DFT results

VB₂O₄ (C2/c), double counting: following, bands: r2scan, kelvin: 600
functional: r2SCAN+DMFT at 600 K, paramagnetic
Eg (DMFT, paramagnetic): 3.5 eV
largest persistent on-site moment along one axis in the paramagnetic DMFT solution: 2.92 μB
largest instantaneous local magnetic moment along one axis from DMFT: 2.99 μB